Simulation summary

When 2H-NbS2 (pressure: 8 GPa) is calculated with GFN1-xTB (tight binding), the average volume per atom is 14.6 Å³/atom.